Calculated properties

When tetrakis(dimethylamido)hafnium adsorbed on a full inhibitor layer of chlorotrimethylsilane (bound by SiMe3Cl → SiC3H9* + Cl*; 2.0 per nm²) on pristine W(110) (1.48 nm² cell) is calculated with r²SCAN+rVV10 (remark: the inhibitors move aside, over an unknown barrier), the shortest distance from the molecule's H to an inhibitor's H is 2.23 Å, the height of the precursor's Hf above the undisturbed layer's top heavy atom is 2.8 Å and the net Bader charge of the adsorbed molecule is -0.01 e.
When bis(cyclopentadienyl)ruthenium adsorbed on a full inhibitor layer of (dimethylamino)trimethylsilane (bound by SiMe3(NMe2) → SiC5H14N* + ½ H2; 1.9 per nm²) on bare Ru(0001) (1.57 nm² cell) is calculated with r²SCAN+rVV10, the shortest distance from the molecule's H to an inhibitor's H is 2.08 Å, the height of the precursor's Ru above the undisturbed layer's top heavy atom is 2.5 Å and the net Bader charge of the adsorbed molecule is 0.00 e.
We ran r²SCAN+rVV10 on tetrakis(dimethylamido)zirconium adsorbed on a full inhibitor layer of butanethiol (bound by BuSH → C4H9S* + ½ H2; 6.1 per nm²), less one molecule per cell, on pristine Cu(111) (1.48 nm² cell) and found that its shortest distance from the molecule's H to an inhibitor's H is 2.02 Å, its height of the precursor's Zr above the undisturbed layer's top heavy atom is 2.3 Å and its net Bader charge of the adsorbed molecule is 0.02 e.
We ran r²SCAN+rVV10 on tricarbonyl(trimethylenemethane)ruthenium adsorbed on a full inhibitor layer of trimethoxy(propyl)silane (bound by Si(nPr)(OMe)3 → SiC5H13O2* + CH3O*; 1.7 per nm²) on clean TiN(100) (1.78 nm² cell) (remark: its electronic state is in doubt) and found that its shortest distance from the molecule's H to an inhibitor's H is 2.16 Å, its height of the precursor's Ru above the undisturbed layer's top heavy atom is 2.7 Å and its net Bader charge of the adsorbed molecule is -0.04 e.